With r2SCAN, we obtain for V$_{Al}^{0}$ (next to 6 Al and 6 Ti) in rhombohedral titanium molybdenum aluminum carbide (Ti$_{3}$Mo$_{2}$Al$_{2}$C$_{3}$) (R3m, #160) (40-atom supercell) a mean outward shift of the defect site's first shell of neighbours of -0.005 Å and a largest shift of a host atom of 0.046 Å.